Task: estimate the r²SCAN result for amorphous Si50B32Y18 oxynitride with 47% N (remark: a learned potential made the glass).
Answer: εs 8.45

Q: What does HSE06 give for glassy Si₀.₆₉Ta₀.₃₁O₁.₁₆₉N₀.₆₅₇ (remark: a learned potential made the glass)?
A: The calculated band gap including tail states is 3.34 eV.

Task: estimate the a learned potential result for glassy As₄₁Sb₁₈Te₂₇.₅Se₁₃.₅.
Answer: density (d) 5.283 g/cm3, atomic density 32.34 atoms/nm³ and mean coordination number ⟨r⟩ 2.775

Task: estimate the r2SCAN with HSE06's shift result for amorphous Si78B10Al7Ti5 oxide (remark: a learned potential made the glass).
Answer: index of refraction at 633 nm 1.518

Task: estimate the r2SCAN+D3 result for glassy Ga₉Ge₁₁.₅As₂₄Se₅₅.₅ (remark: a learned potential made the glass).
Answer: calculated band gap Eg excluding band-tail states 1.67 eV

Task: estimate the r²SCAN result for glassy Fe₅₆Si₁₆B₁₆P₁₂ (remark: a learned potential made the glass).
Answer: mass per unit volume 6.340 g/cm3, mean coordination 10.8, average distance between bonded atoms 2.432 angstrom and formation energy per atom (E_form) -0.0593 eV atom⁻¹

Q: What does r2SCAN with HSE06's shift give for amorphous Si72Ca17Y11 oxynitride with 39% N (remark: a learned potential made the glass)?
A: The calculated band gap energy by the Tauc method is 5.01 eV and the index of refraction at 633 nm is 1.805.

Task: estimate the r²SCAN result for Si0.69La0.12Ca0.1P0.09O1.885 glass (remark: a learned potential made the glass).
Answer: εs 6.80

Q: What does r2SCAN with HSE06's shift give for glassy (SiO₂)₀.₅(TeO₂)₀.₅ (remark: a learned potential made the glass)?
A: The calculated band gap energy by the Tauc method is 3.65 eV and the index of refraction at 633 nm is 1.846.

Q: What does HSE06 give for glassy (Al₂O₃)₀.₄₇₆(La₂O₃)₀.₄₂₉(SiO₂)₀.₀₉₅ (remark: a learned potential made the glass)?
A: The calculated band gap including tail states is 5.21 eV.

Task: estimate the r2SCAN+rVV10 result for glassy In₅Ge₂₃Te₇₂ (remark: a learned potential made the glass).
Answer: mass per unit volume 5.450 g/cm3, elastic modulus 19.7 GPa, mean coordination 2.72, average distance between bonded atoms 2.719 angstrom and formation energy per atom (E_form) 0.0192 eV atom⁻¹

Q: What does r2SCAN with HSE06's shift give for amorphous Si25Ag5Se70 (remark: a learned potential made the glass)?
A: The index of refraction at 1550 nm is 2.415.

Q: What does r²SCAN give for glassy Si₀.₆₃Mg₀.₃₇O₀.₄₅₉N₀.₇₈₁ (remark: a learned potential made the glass)?
A: The εs is 9.17.

Task: estimate the r2SCAN with HSE06's shift result for amorphous Sn72Al28 oxide (remark: a learned potential made the glass).
Answer: calculated band gap energy by the Tauc method 2.68 eV and index of refraction at 633 nm 1.979

Q: What does r2SCAN+rVV10 give for amorphous Zr54La38Ba8 oxide (remark: a learned potential made the glass)?
A: The mass per unit volume is 5.723 g/cm3, the elastic modulus is 97.2 GPa, the avg. CN of cations is 6.59, the average distance between bonded atoms is 2.337 angstrom and the formation energy per atom (E_form) is -3.68 eV atom⁻¹.

Q: What does r²SCAN give for glassy (HfO₂)₀.₇₀₂(La₂O₃)₀.₁₉(SrO)₀.₁₀₇ (remark: a learned potential made the glass)?
A: The εs is 19.9.